First-principles data

Q: What does r²SCAN+rVV10 give for FeNb4Si (P4/mcc)?
A: The density of states N(E) averaged over approximately E_F ± 0.4 eV is 0.949 states/eV per atom.

Task: estimate the DFT-PBE result for the (11-20) surface of Al4P3As (R3m) (3.9 Å film).
Answer: electron affinity χ 3.7 eV

Task: estimate the DFT-PBE result for alpha-Li3N(10-10) (film 18.8 angstroms in thickness) (remark: doubtful: it includes the strain energy of another functional's geometry).
Answer: surface energy γ 0.5 J/m^2

Q: What does PET-OMat-S (machine-learned potential) give for FeB-type HfSi(0 0 1) (film 10.5 angstroms in thickness)?
A: The surface energy γ is 2.2 J/m^2.

Task: estimate the DFT-PBE result for ordered Mg0.5Zn0.5O(1 0 0) (Cmmm) (film 15.7 angstroms in thickness).
Answer: electron work function 5.9 eV

Q: What does DFT-PBE give for a 2D sheet of CoNbTe2?
A: The electron work function is 3.8 eV.

Task: estimate the DFT-PBEsol result for NbHfC2 (P-6m2).
Answer: calculated E_g 0.0 eV

Q: What does DFT-PBE give for a 2D sheet of ordered Cd0.5Hg0.5Br2?
A: The electron affinity χ is 4.9 eV.

Task: estimate the DFT-PBE result for a neutral vacant arsenic site in ordered InAs0.5Sb0.5 (P3m1) (36 atoms per supercell, pure elements as reference).
Answer: E_f 2.0 eV

Q: What does rev-vdW-DF2 give for a 2D sheet of SnSSe (C2/m) (1 monolayer) (remark: doubtful)?
A: The hole eff. mass (directional harmonic avg.) is 0.491 m_0.

Q: What does DFT (LDA) give for a sheet of In2TeS?
A: The calculated E_g is 1.6 eV.

Q: What does DFT (LDA) give for a neutral vacant oxygen site in rutile-type RuO2 (supercell size: 24 atoms, chemical potential limit: Ru-rich) (remark: doubtful: it includes the strain energy of another functional's geometry)?
A: The E_f is 2.4 eV.